Simulation summary

hexagonal Hg₂Th (space group P6₃/mmc), (101̄2) slab
functional: r2SCAN meta-GGA
workfunction: 3.71 eV

rhombohedral Nd₂N (space group R3̄m)
functional: r²SCAN+rVV10
energy of exfoliation: 115.02 meV/Å²

orthorhombic PtZn₂O₄ (space group Imma)
functional: the study of doping limits (r²SCAN, against HSE06's band edges)
n-type doping limit (E_CBM − EF): 0.772 eV
p-type Fermi-level pinning energy above the valence-band maximum: 0.36 eV

rhombohedral ordered Mg₀.₈Zn₀.₂Se (space group R3m)
functional: r²SCAN+rVV10
volumetric mass density: 3.67 g/cc
energy above the lowest-energy combination of other phases: 26 meV/atom
cohesive energy of the solid: 3.56 eV atom⁻¹